compound & symmetry & theory & mean distance from the Pb site to its 6 nearest neighbours [Å] \\
\hline
Pb2PtS6 & No. 12 & rVV10 & 2.763 \\
Mg2Pb4TeSSe4 & No. 12 & r²SCAN & 3.078 \\
PbPtO4 & No. 10 & GGA-PBEsol & 2.195 \\
SnPbSi2O8 & No. 12 & r²SCAN & 2.128 \\
Ba2CaPbTe4 & No. 10 & r²SCAN & 3.308 \\
MgPbP2O8 & No. 12 & r²SCAN & 2.182 \\